Within DD-r2SCAN, a phosphorus substitutional on oxygen (P_O) in baddeleyite-type hafnia (O site with Hf coordination number 3 and average bond distance 2.08 Å, supercell moment 0 μB for charge +7, 1 μB for charge +6) (remark: it has rearranged away from the named sites; one charge is never the lowest (negative U); an unsure charge correction; such values missed their lab check) is found to have a vertical emission energy for radiative electron capture at charge state +7 of 1.69 eV and a vertical electron photoionization energy of the defect in charge state +6 of 5.75 eV.